First-principles data

r²SCAN, initial state alone predicts that SrAg6Ge2 [P4/mmm] (element: Ag) has an average silver 3d5/2 XPS binding energy (initial-state estimate) of 368.42 eV and a site-to-site spread (max − min) of Ag 3d5/2 binding energies in the initial-state approximation of 0.32 eV.